crystal, space group, functional, isotropic shear modulus μ (Hill approximation) [GPa], polycrystalline Young's modulus (Hill) [GPa], largest normal-mode wavenumber at the simulation cell's Brillouin-zone center [cm-1], Poisson's ratio (Voigt–Reuss–Hill average), "speed of sound (longitudinal, polycrystalline) [km/s]", isotropic aggregate VS [km/s]
intermetallic VMoCu₁₀, C2/m, MACE-MPA-0 (machine-learned potential), 45.46, 122.4, 230.6, 0.346, 4.757, 2.307